DFT results

Formula & Space group & System & Functional & Result \\
\hline
(1 0 0)-oriented Zn$_{5}$S$_{3}$Se$_{2}$ surface & C2, monoclinic & 8.6-Å-thick slab & PBEsol & mean distance to the nearest neighbour 2.261 Å; distance between the film's outermost nuclei 8.467 Å; shortest distance between two atoms 2.130 Å \\
Hf$_{6}$S$_{10}$TeSe & - & ultrathin sheet & PBE & mean distance to the nearest neighbour 2.572 Å; height between the outermost atoms 3.408 Å; lattice constant a 7.385 Å; lattice constant b 9.740 Å; mean distance from Se to its 3 nearest neighbours 2.690 Å; mean distance from Te to its 3 nearest neighbours 2.907 Å \\
AuIn2 & Fm-3m & (110) surface, 6.9 Å film & r2SCAN & mean distance to the nearest neighbour 2.834 Å; distance between the film's outermost nuclei 4.919 Å; shortest distance between two atoms 2.801 Å \\
Pt-Al compound Pt$_{2}$Al$_{3}$ & - & (10$\bar{1}$0)-oriented film, roughly 11 Å in thickness, outermost Al sites occupied by Ti & PBEsol & mean distance to the nearest neighbour 2.493 Å; height between the outermost atoms 9.565 Å; distance from a replaced site to the nearest atom of the rest of the film 2.469 Å \\
cobalt nickel silicide CoNiSi$_{4}$ & C2/m, monoclinic & (1 0 0) facet, 18.5-Å-thick slab & PBEsol & mean distance to the nearest neighbour 2.282 Å; distance between the film's outermost nuclei 16.76 Å; shortest distance between two atoms 2.246 Å \\
hafnium titanium nitride Hf$_{2}$TiN$_{3}$ & Immm, orthorhombic & (0 0 1) facet, 14.0-Å-thick slab & PBEsol & mean distance to the nearest neighbour 2.147 Å; distance between the film's outermost nuclei 12.30 Å; shortest distance between two atoms 2.050 Å \\
Al2AsP & Pmc21 & (010) surface, 6.8 Å film & PBEsol & mean distance to the nearest neighbour 2.378 Å; distance between the film's outermost nuclei 5.021 Å; shortest distance between two atoms 2.355 Å \\
Li2NbBiO6 & R-3 & (11-20) surface, 5.2 Å film & PBEsol & mean distance to the nearest neighbour 1.938 Å; distance between the film's outermost nuclei 4.703 Å; shortest distance between two atoms 1.759 Å \\